Al₃AsP₂ in P3m1; MACE-MPA-0 (machine-learned potential); arithmetic mean of the Voigt and Reuss shear moduli: 41.08 GPa; modulus of elasticity (Hill average): 107.4 GPa; second-order elastic constant C11: 157.2 GPa; second-order elastic constant C12: 64.91 GPa; second-order elastic constant C13: 55.10 GPa; second-order elastic constant C33: 169.0 GPa